DFT results

Crystal	Symmetry	Theory	Result
VCu2	Cmcm	r2SCAN meta-GGA	density of electronic states g(E) within roughly 0.2 eV on either side of the Fermi level 0.683 states/eV per atom
Mo2NiRh	Cmmm	HSE06 hybrid DFT	lowest zone-centre optic mode frequency (negative when imaginary) 86.13 1/cm